Formula; Symmetry; Case; Functional; Remark; Result
RuI3; Pmmn; -; r²SCAN+rVV10//rev-vdW-DF2; not checked against measurements; ΔHf(298 K) from Ru(s) and I2(g, 1 bar), harmonic approximation -0.427 eV/atom
tetragonal BaNi2As2; -; geometry optimized at the r²SCAN level; hybrid DFT (HSE06); -; average carrier speed at the Fermi level 6.27 ×10⁵ m/s
amorphous In-Ga-Zn-O (In:Ga:Zn = 2:1:1); -; "O atom (bonded to 4 In; 2.61 Å from the defect) at interstitial H (charge -1; as H on metal; nearest metals Zn at 1.6 Å, In at 2.0 Å, In at 2.4 Å, Zn at 2.8 Å and Ga at 3.7 Å)"; LAK on r²SCAN geometries; "such values missed their lab check; a learned potential made the glass; usually not the lowest form at this charge; includes a lasting rearrangement of the glass"; C_Q(¹⁷O) -2.07 MHz
reaction Hf(N(CH3)2)(NH2)* → Hf(N(CH3)2)(NH)* + H* on Hf/N-terminated HfN(100); -; -; r²SCAN+rVV10//rev-vdW-DF2; "this method puts whole depositions too far uphill; the program warned about an electronic state"; reaction energy at infinite separation of the adsorbed species -0.49 eV